formula & space group & system & theory & mean lateral strain ε$_{lat}$ [%] \\
\hline
ScCo$_{2}$C & P6$_{2}$22 & +2.4% uniaxial strain along [1-100] & DFT-r2SCAN & -0.769 \\
TiSn$_{2}$S$_{3}$Se$_{3}$ & R3 & -2% uniaxial strain along [11-20] & HSE06+D3 & 0.524 \\